Simulation summary

BaAg₂SiSe₃S (space group #1) was studied in r2SCAN+rVV10, where its Si rms displacement from equilibrium along a, ⟨u_a²⟩^(1/2), at 298 K equals 0.099 Å, its r.m.s. amplitude of vibration of silicon parallel to the b axis at 298 K equals 0.102 Å, its root-mean-square displacement of silicon along the c axis at 298 K equals 0.101 Å, its Se rms displacement from equilibrium along a, ⟨u_a²⟩^(1/2), at 298 K equals 0.118 Å, its r.m.s. amplitude of vibration of selenium parallel to the b axis at 298 K equals 0.114 Å and its root-mean-square displacement of selenium along the c axis at 298 K equals 0.115 Å.

Ca₂CoCu₃Ge₄ (space group #115) was studied in r2SCAN+SOC, where its magnetocrystalline anisotropy K equals 0.0069 MJ/m³ and its anisotropy energy E_ani equals 0.0074 meV per magnetic atom.